DFT results

Compound & Symmetry & Method & E_form [eV per atom] \\
\hline
monoclinic RbTlSiSe2S & No. 12 & r2SCAN+rVV10 & -0.92 \\
monoclinic Na2PaPuSe4 & No. 10 & r2SCAN+rVV10 & -1.64 \\
monoclinic Sr3LaMn2W2O12 & No. 4 & r2SCAN+U & -2.82 \\
Sr3Zn2Ge2 & C2/m & DFT (r2SCAN) & -0.50 \\
monoclinic Th3NH5 & No. 15 & DFT (r2SCAN) & -0.85 \\
trigonal Rb3Cu2HgCl9 & No. 164 & r2SCAN+rVV10 & -1.43 \\
triclinic C30H38S12 & No. 2 & r2SCAN+rVV10 & -0.02 \\
tetragonal CePd6Cd & No. 123 & DFT (r2SCAN) & -0.62 \\
Sr2ZnSbS5 & Cmc21 & DFT (r2SCAN) & -1.34 \\
Sr2Pd4BiAs3 & P-4m2 & DFT (r2SCAN) & -0.75 \\
hexagonal Cu6GaGe & No. 187 & DFT (r2SCAN) & -0.04 \\
orthorhombic Ba3Zn2Ga3 & No. 63 & DFT (r2SCAN) & -0.38 \\
Na2In2S3 & C2/m & DFT (r2SCAN) & -1.04 \\
tetragonal CePdCuGe2 & No. 119 & DFT (r2SCAN) & -0.70 \\
HfZrSe6 & Pm & r2SCAN+rVV10 & -1.21 \\
hexagonal La6RhSb2 & No. 189 & r2SCAN+rVV10 & -0.89 \\
hexagonal Mg3Pt2AuGa3 & No. 189 & DFT (r2SCAN) & -0.63 \\
orthorhombic Ca4AgAl3 & No. 25 & DFT (r2SCAN) & -0.25 \\
tetragonal InMo4O6 & No. 127 & r2SCAN+U & -1.47 \\
triclinic AgNi(O2)2 & No. 2 & r2SCAN+U & -0.35 \\
NiTi2O5 & C2/c & r2SCAN+U & -2.77 \\
orthorhombic ZrNbMn & No. 74 & DFT (r2SCAN) & -0.04 \\
tetragonal Pd3Ag4Bi & No. 139 & DFT (r2SCAN) & -0.05 \\
hexagonal Na2ReO3 & No. 193 & DFT (r2SCAN) & -1.85 \\